Simulation summary

With DFT-r2SCAN, we obtain for Sn4Zr5 (space group P63/mcm) a formation enthalpy of -0.65 eV/atom.

With r2SCAN+rVV10, we obtain for Np3MnK4Te8 (space group R-3m) a formation enthalpy of -1.25 eV/atom.

Calculations on Ir4RuTi5 (space group P4/mmm) with DFT-r2SCAN yield a formation enthalpy of -0.86 eV/atom.

Calculations on PtPd2Ru (space group P4mm) with DFT-r2SCAN yield a formation enthalpy of 0.04 eV/atom.